Calculated properties

Q: What does PBEsol give for diffusion of the pair of substitutional S and a vacancy on Ni sites along the Σ3 (111)[1-10] symmetric tilt grain boundary in CsCl-type NiAl (remark: not checked against measurements)?
A: The ΔE_seg (reference: same defect in bulk NiAl, negative = segregation favored) is -1.64 eV.